Calculated properties

LAK on r2SCAN geometries gives an O atom (neighbours Zn at 1.89 Å (which has 4 O), Zn at 1.90 Å (4 O), In at 2.06 Å (5 O); 2.43 Å from the defect) at interstitial H (charge 0; as H on metal; nearest metals Zn at 1.8 Å, In at 2.1 Å, In at 2.7 Å, Ga at 3.2 Å and In at 3.5 Å) in InGaZnO4 (amorphous, quench rate = 270 K/ps) (remark: a learned potential made the glass; the structure isn't a minimum in HSE06; this form is never the stable one in HSE06) a ¹⁷O a_iso of -35.9 MHz, a smallest-magnitude principal value of the ¹⁷O hyperfine tensor of -13.3 MHz, a principal ¹⁷O hyperfine coupling constant of intermediate magnitude of -13.4 MHz and a ¹⁷O HFC tensor principal value of greatest magnitude of -80.9 MHz.